[PBE0-D3(BJ)//ωB97X-D3(BJ)] splitting of a free ZrF4 molecule into neutral ZrF3 and F fragments (remark: not checked against measurements): bond dissociation energy at 0 K = 6.57 eV
[ωB97M-V//ωB97X-D3(BJ)] splitting of a free RhClBr2 molecule into neutral RhBr2 and Cl fragments (remark: not checked against measurements; a ground state's spin is unsure): bond dissociation energy at 0 K = 2.10 eV
[r²SCAN-D4//ωB97X-D3(BJ)] the gas-phase dissociation In(SiCl3)Cl2 → In(SiCl3)Cl + Cl (remark: not checked against measurements): bond dissociation energy at 0 K = 3.74 eV
[PBE0-D3(BJ)//ωB97X-D3(BJ)] gas-phase dissociation Ru(allyl)Cl(CO)2 → Ru(allyl)Cl(CO) + CO (remark: not checked against measurements): bond dissociation energy at 0 K = 1.24 eV
[B2GP-PLYP-D3(BJ)//ωB97X-D3(BJ)] the gas-phase dissociation GeH2(SiH3) → GeH(SiH3) + H (remark: not checked against measurements): bond dissociation energy at 0 K = 2.53 eV
[B2GP-PLYP-D3(BJ)//ωB97X-D3(BJ)] gas-phase dissociation Hf(MeCp)2Me → Hf(MeCp)Me + MeCp (remark: not checked against measurements): bond dissociation energy at 0 K = 4.93 eV
[ωB97M-V//ωB97X-D3(BJ)] gas-phase dissociation TiCl3(OEt) → TiCl3 + OEt (remark: not checked against measurements; a structure keeps a stray imaginary mode): bond dissociation energy at 0 K = 3.82 eV
[ωB97M-V//ωB97X-D3(BJ)] splitting of a free IrHF2 molecule into neutral IrHF and F fragments (remark: not checked against measurements; a ground state's spin is unsure): bond dissociation energy at 0 K = 4.69 eV
[PBE0-D3(BJ)//ωB97X-D3(BJ)] the gas-phase dissociation Pt(PF3) → Pt + PF3 (remark: not checked against measurements; includes a large, rough spin-orbit shift; a ground state's spin is unsure): bond dissociation energy at 0 K = 2.89 eV
[PBE0-D3(BJ)//ωB97X-D3(BJ)] splitting of a free AlH2F molecule into neutral AlH2 and F fragments (remark: not checked against measurements): bond dissociation energy at 0 K = 6.52 eV
[PBE0-D3(BJ)//ωB97X-D3(BJ)] dissociation of gaseous AsN into As and N atoms, parent molecule: arsenic mononitride (remark: not checked against measurements): bond dissociation energy at 0 K = 4.53 eV
[r²SCAN-D4//ωB97X-D3(BJ)] the gas-phase dissociation [ZnBr2]2 → ZnBr2 + ZnBr2 (remark: not checked against measurements): bond dissociation energy at 0 K = 0.93 eV
[ωB97M-V//ωB97X-D3(BJ)] the gas-phase dissociation CoCl2(C2H4) → CoCl2 + C2H4 (remark: not checked against measurements): bond dissociation energy at 0 K = 0.53 eV
[ωB97M-V//ωB97X-D3(BJ)] splitting of a free HfH2F2 molecule into neutral HfHF2 and H fragments (remark: not checked against measurements): bond dissociation energy at 0 K = 3.46 eV
[CCSD(T)//ωB97X-D3(BJ)] the gas-phase dissociation AsMe3 → AsMe2 + CH3 (remark: not checked against measurements): bond dissociation energy at 0 K = 2.74 eV
[PBE0-D3(BJ)//ωB97X-D3(BJ)] gas-phase dissociation Mo(CO)3(CNMe) → Mo(CO)2(CNMe) + CO, CNMe: methyl isocyanide (remark: not checked against measurements): bond dissociation energy at 0 K = 1.93 eV
[B2GP-PLYP-D3(BJ)//ωB97X-D3(BJ)] gas-phase dissociation SiMe2I2 → SiMe2I + I (remark: not checked against measurements): bond dissociation energy at 0 K = 3.28 eV
[ωB97M-V//ωB97X-D3(BJ)] splitting of a free SnO(OH)2 molecule into neutral Sn(OH)2 and O fragments (remark: not checked against measurements): bond dissociation energy at 0 K = 2.30 eV
[PBE0-D3(BJ)//ωB97X-D3(BJ)] the gas-phase dissociation MoCl(NMe2) → Mo(NMe2) + Cl (remark: not checked against measurements): bond dissociation energy at 0 K = 4.56 eV
[CCSD(T)//ωB97X-D3(BJ)] gas-phase dissociation AlF3(NCMe) → AlF3 + MeCN, NCMe: acetonitrile (remark: not checked against measurements): bond dissociation energy at 0 K = 1.33 eV
[PBE0-D3(BJ)//ωB97X-D3(BJ)] gas-phase dissociation EtOH → CH2CH2OH + H, parent molecule: ethanol (remark: not checked against measurements): bond dissociation energy at 0 K = 4.16 eV
[PBE0-D3(BJ)//ωB97X-D3(BJ)] gas-phase dissociation Si(OtBu)3 → Si(OtBu)2 + OtBu (remark: not checked against measurements): bond dissociation energy at 0 K = 2.97 eV
[B2GP-PLYP-D3(BJ)//ωB97X-D3(BJ)] removal of C6H6 from gaseous Mo(C6H6)2 to leave Mo(C6H6) (remark: not checked against measurements): bond dissociation energy at 0 K = 3.78 eV
[PBE0-D3(BJ)//ωB97X-D3(BJ)] splitting of a free ZrFCl3 molecule into neutral ZrCl3 and F fragments (remark: not checked against measurements): bond dissociation energy at 0 K = 6.37 eV
[PBE0-D3(BJ)//ωB97X-D3(BJ)] the gas-phase dissociation Si(GeH3)Cl3 → Si(GeH3)Cl2 + Cl (remark: not checked against measurements): bond dissociation energy at 0 K = 4.49 eV
[PBE0-D3(BJ)//ωB97X-D3(BJ)] splitting of a free WSF3 molecule into neutral WF3 and S fragments (remark: not checked against measurements; a ground state's spin is unsure): bond dissociation energy at 0 K = 4.91 eV
[ωB97M-V//ωB97X-D3(BJ)] gas-phase dissociation c-C5F10 → C5F9 (SMILES F[C]1C(F)(F)C(F)(F)C(F)(F)C1(F)F) + F, parent molecule: decafluorocyclopentane (remark: not checked against measurements): bond dissociation energy at 0 K = 4.77 eV
[B2GP-PLYP-D3(BJ)//ωB97X-D3(BJ)] gas-phase dissociation MgCp(NCO) → MgCp + NCO (remark: not checked against measurements): bond dissociation energy at 0 K = 4.97 eV
[ωB97M-V//ωB97X-D3(BJ)] splitting of a free CF3NF2 molecule into neutral NF2CF2 and F fragments, parent molecule: pentafluoromethylamine (remark: not checked against measurements): bond dissociation energy at 0 K = 5.42 eV
[B2GP-PLYP-D3(BJ)//ωB97X-D3(BJ)] removal of SH from gaseous V(SH)3 to leave V(SH)2 (remark: not checked against measurements): bond dissociation energy at 0 K = 2.88 eV
[CCSD(T)//ωB97X-D3(BJ)] removal of SiH3 from gaseous Si2H5 to leave SiH2 (remark: not checked against measurements): bond dissociation energy at 0 K = 2.39 eV
[r²SCAN-D4//ωB97X-D3(BJ)] gas-phase dissociation Si(vinyl)Cl2 → SiCl2 + C2H3 (remark: not checked against measurements): bond dissociation energy at 0 K = 2.47 eV